Simulation summary

TASK run on O vacancy with 2 N in place of 2 O beside it near the interface of amorphous HfO2 on amorphous In2O3, 1.3 Å from interface 1 on the amorphous In2O3 side (remark: one site in one model; shallow levels aren't counted; the defect moves or rebonds away from this site; a more oxidized form may be more stable) finished: lowest-formation-energy charge state with the Fermi level at the valence band edge of amorphous In2O3 = 6 e